Simulation summary

Task: estimate the r2SCAN+rVV10 result for cubic YPt3(110)/tetragonal AlGaAs2(100) [zincblende (110)] (remark: this method failed a lab check: work of separation).
Answer: ideal work of separation 3.20 J/m²

Q: What does HSE06 give for a substitutional N impurity (Ge or Si site) at the Ge-on-Si(110) interface (areal density 1.59 × 10¹⁴ cm⁻²) (remark: another sort of site lies lower)?
A: The E(Si site, interior of Si) − E(main interface site) is 0.17 eV, the interstitial site energy at the interface, referenced to the main interface site is -0.30 eV, the energy change on moving the impurity from the main interface site to a substitutional site in the second atomic layer of Si is 0.09 eV, the E(Si site, 1st atomic layer of Si) − E(main interface site) is 0.00 eV and the E(Ge site, interior of Ge) − E(main interface site) is 0.59 eV.

Task: estimate the r2SCAN+rVV10 with HSE06 band edges result for 1L-MoTeSe/1L-WSSe.
Answer: electron barrier from WSSe into MoTeSe -0.827 eV

Q: What does r2SCAN+rVV10 with HSE06 band edges give for the monoclinic Pd7Se2(001)/hexagonal WSe2(0001) contact (remark: this method failed a lab check: a barrier's change between two metals on one substrate)?
A: The Ec − EF at the interface is 0.77 eV and the EF − Ev at the interface is 0.64 eV.

Task: estimate the HSE06+SOC result for the junction between AlP and GaP0.5As0.5, coherently strained to (001)-oriented GaP.
Answer: electron barrier from AlP into GaP0.5As0.5 0.605 eV, hole barrier from AlP into GaP0.5As0.5 -0.994 eV, calculated bandgap of AlP 2.204 eV and calculated bandgap of GaP0.5As0.5 1.816 eV

Q: What does r2SCAN give for WGe2 on GaN(10-10)?
A: The areal energy density of the interface is 1.94 J/m².

Task: estimate the HSE06 result for ZnGeN2 (Pna21).
Answer: calculated Eg^SOC 3.29 eV
Experiment gives ZnGeN2 (orthorhombic, Pna21) a band gap of 3.3 eV (direct).

Q: What does r2SCAN+rVV10 give for hexagonal K3P(10-10)/hexagonal GaN(11-20)?
A: The ideal work of separation is 0.74 J/m², the d_min (film–substrate) is 2.44 Å and the interface dipole potential is -2.25 eV.